1. Li2PbF6 in R3: r2SCAN meta-GGA lattice constant a 5.280 Å, lattice constant c 13.80 Å
2. PtSSe in C2/m, As substituting for Se (site 1 of 2), 1 in 8: r²SCAN+D3(BJ) lattice constant a 20.93 Å, lattice constant b 3.653 Å, lattice constant c 6.322 Å, mean distance from the doped site to its 3 nearest neighbours 2.481 Å, change in volume per atom -4.042 %